crystal  space group  case  theory  remark  result
monoclinic HfO2  P21/c  S on O's site, charge +3, spin 1/2, on the O site with 3 Hf at a mean 2.08 Å, about C1 symmetry, nucleus: O with 3 Hf at 2.06 to 2.15 Å, 2.53 Å from the atom with the most spin  DD-PBE0 on HSE06 geometries  this charge is never the stable one  isotropic hyperfine parameter a for ¹⁷O -26.1 MHz; oxygen-17 anisotropic hyperfine constant b, defined by A∥ = a + 2b -14.4 MHz; ¹⁷O C_Q 1.29 MHz; site spin magnetisation (Voronoi-cell integration) 0.089 electrons
α-Al2O3  No. 167  O self-interstitial (O_{i}), charge +2, spin 1, about C1 symmetry, nucleus: O with 4 Al at 1.91 to 2.18 Å and 1 O at 2.11 Å, 2.11 Å from the atom with the most spin  DD-PBE0 on HSE06 geometries  a lower, rearranged state exists; the ground state is unsure  isotropic hyperfine parameter a for ¹⁷O -29.3 MHz; oxygen-17 anisotropic hyperfine constant b, defined by A∥ = a + 2b -55.9 MHz; ¹⁷O C_Q -10.9 MHz; site spin magnetisation (Voronoi-cell integration) 0.686 electrons
wurtzite ZnO  No. 186  C-on-O substitution (C_{O}), charge +1, spin 3/2, about C3v symmetry, nucleus: O with 4 Zn at 1.94 to 1.99 Å, 3.22 Å from the atom with the most spin, mean of 3 alike  r2SCAN on HSE06 geometries  this charge is never the stable one; in a test radical the isotropic part was over 25% off the all-electron value  isotropic hyperfine parameter a for ¹⁷O -4.80 MHz; oxygen-17 anisotropic hyperfine constant b, defined by A∥ = a + 2b -3.04 MHz
α-quartz SiO2  -  vacancy–C defect pair (V_{O}–C_{Si}), charge +1, spin 1/2, about C1 symmetry, nucleus: O with 2 Si at 1.62 Å, 1.62 Å from the atom with the most spin, the higher in isotropic coupling's size of 2 such  HSE06  this charge is never the stable one  isotropic hyperfine parameter a for ¹⁷O -94.2 MHz; oxygen-17 anisotropic hyperfine constant b, defined by A∥ = a + 2b -8.27 MHz; ¹⁷O C_Q -5.43 MHz; quadrupolar asymmetry parameter η_Q 0.16; site spin magnetisation (Voronoi-cell integration) 0.060 electrons; local s-channel spin population (PAW-sphere projection) 0.010 electrons
monoclinic InGaZnO4  No. 10  O–H defect pair (O_{i}–H_{i}), Ga and Zn ordered in rows, charge 0, spin 1/2, about C1 symmetry, nucleus: O with 1 H at 0.97 Å, 1 Ga at 1.86 Å and 2 Zn at 1.97 to 2.20 Å, part of the defect, 2.23 Å from the atom with the most spin  DD-PBE0 on HSE06 geometries  this charge is never the stable one  isotropic hyperfine parameter a for ¹⁷O -39.4 MHz; oxygen-17 anisotropic hyperfine constant b, defined by A∥ = a + 2b -23.5 MHz; ¹⁷O C_Q -5.26 MHz; site spin magnetisation (Voronoi-cell integration) 0.121 electrons
HfSiO4  I41/amd  vacancy of Hf, charge -1, spin 1/2, about C1 symmetry, nucleus: O with 1 Si at 1.63 Å and 2 Hf at 2.11 to 2.33 Å, 2.74 Å from the atom with the most spin  PBEsol on HSE06 geometries  this charge is never the stable one  isotropic hyperfine parameter a for ¹⁷O -4.50 MHz; oxygen-17 anisotropic hyperfine constant b, defined by A∥ = a + 2b -7.91 MHz; ¹⁷O C_Q 2.56 MHz; site spin magnetisation (Voronoi-cell integration) 0.048 electrons
monoclinic HfZrO4  No. 7  N interstitial defect (N_{i}), polar orthorhombic phase, Hf and Zr in alternate (001) planes, charge +2, spin 1/2, about C1 symmetry, nucleus: O with 1 N at 1.31 Å, 2 Hf at 2.17 to 2.29 Å and 1 Zr at 2.74 Å, 1.31 Å from the atom with the most spin  HSE06  -  isotropic hyperfine parameter a for ¹⁷O -18.0 MHz; oxygen-17 anisotropic hyperfine constant b, defined by A∥ = a + 2b -35.9 MHz; ¹⁷O C_Q -11.4 MHz; quadrupolar asymmetry parameter η_Q 0.50; site spin magnetisation (Voronoi-cell integration) 0.196 electrons; local s-channel spin population (PAW-sphere projection) 0.003 electrons